Q: What does PBEsol give for Ti substituting for Ni at the (011) twin boundary in MnP-type NiSi (1.51 solute atoms per nm²) (remark: not checked against measurements)?
A: The segregation energy relative to the equivalent site in bulk NiSi (negative if bound), most stable site is -0.33 eV.